| crystal | functional | remark | result |
|---|---|---|---|
| amorphous Al49La34Ba17 oxide | r²SCAN with HSE06's shift | a learned potential made the glass | calculated optical band gap (Tauc) 5.495 eV; refractive index (633 nm) 1.839 |
| amorphous Te$_{0.29}$As$_{0.27}$S$_{0.27}$Se$_{0.17}$ | r²SCAN with HSE06's shift | a learned potential made the glass; this method failed a lab check: Tauc gap, between like materials | calculated optical band gap (Tauc) 1.095 eV |
| amorphous Zr$_{0.75}$Hf$_{0.19}$Al$_{0.06}$O$_{1.97}$ | r²SCAN with HSE06's shift | a learned potential made the glass | calculated optical band gap (Tauc) 5.105 eV; refractive index (633 nm) 2.188 |
| amorphous Ba$_{0.31}$Ti$_{0.1}$Te$_{0.59}$O$_{1.69}$ | r²SCAN with HSE06's shift | a learned potential made the glass | calculated optical band gap (Tauc) 3.912 eV; refractive index (633 nm) 2.001 |
| amorphous Ta$_{0.55}$Hf$_{0.45}$O$_{2.27}$ | r²SCAN with HSE06's shift | a learned potential made the glass | calculated optical band gap (Tauc) 4.853 eV; refractive index (633 nm) 2.087 |
| amorphous Te$_{0.61}$Ge$_{0.18}$Sb$_{0.11}$Si$_{0.1}$ | r²SCAN with HSE06's shift | a learned potential made the glass; this method failed a lab check: Tauc gap, between like materials | calculated optical band gap (Tauc) 0.781 eV |
| amorphous Si$_{0.58}$B$_{0.42}$O$_{1.79}$ | r²SCAN with HSE06's shift | a learned potential made the glass | calculated optical band gap (Tauc) 8.329 eV; refractive index (633 nm) 1.476 |
| amorphous Y$_{0.86}$La$_{0.08}$Al$_{0.06}$O$_x$ | r²SCAN with HSE06's shift | a learned potential made the glass | calculated optical band gap (Tauc) 5.261 eV; refractive index (633 nm) 1.978 |
| amorphous Si$_{0.89}$B$_{0.11}$O$_{1.94}$ | r²SCAN with HSE06's shift | a learned potential made the glass | calculated optical band gap (Tauc) 8.125 eV; refractive index (633 nm) 1.454 |
| amorphous Hf$_{0.82}$W$_{0.18}$O$_{2.18}$ | r²SCAN with HSE06's shift | a learned potential made the glass | calculated optical band gap (Tauc) 4.278 eV; refractive index (633 nm) 2.054 |
| amorphous Ta$_{0.66}$Ge$_{0.29}$Nb$_{0.05}$O$_{2.35}$ | r²SCAN with HSE06's shift | a learned potential made the glass | calculated optical band gap (Tauc) 4.846 eV; refractive index (633 nm) 1.965 |
| amorphous silicon aluminum oxynitride (Al/(Si+Al) = 0.47, N/(N+O) = 0.41) | r²SCAN with HSE06's shift | a learned potential made the glass | calculated optical band gap (Tauc) 5.034 eV; refractive index (633 nm) 1.766 |
| amorphous Ta$_{0.52}$Ge$_{0.27}$Pb$_{0.21}$O$_{2.05}$ | r²SCAN with HSE06's shift | a learned potential made the glass | calculated optical band gap (Tauc) 4.431 eV; refractive index (633 nm) 2.041 |
| amorphous As49Sb16S22Se13 | r²SCAN with HSE06's shift | a learned potential made the glass; this method failed a lab check: Tauc gap, between like materials | calculated optical band gap (Tauc) 1.188 eV |
| amorphous As$_{0.46}$Se$_{0.36}$Sb$_{0.18}$ | r²SCAN with HSE06's shift | a learned potential made the glass; this method failed a lab check: Tauc gap, between like materials | calculated optical band gap (Tauc) 0.992 eV |
| amorphous Hf73Zr22Ta5 oxide | r²SCAN with HSE06's shift | a learned potential made the glass | calculated optical band gap (Tauc) 5.220 eV; refractive index (633 nm) 2.119 |